Calculated properties

## O vacancy near the interface of SiO2 on both polar faces of 4H-SiC, 5.0 Å into the amorphous SiO2 from interface 1, the Si face, (0001), of 4H-SiC against SiO2, at a site bonded to 2 Si
hybrid DFT (HSE06) results
remark: one site in one model; a metastable level; this method missed its lab check
(+2/+1) charge transition level above the VBM of 4H-SiC: 0.58 eV
E_C − ε(+2/+1) of 4H-SiC: 2.56 eV
+2/+1 trap level above the valence band edge of amorphous SiO2: 2.94 eV
trap level (+2/+1) below E_C of a-SiO2: 4.53 eV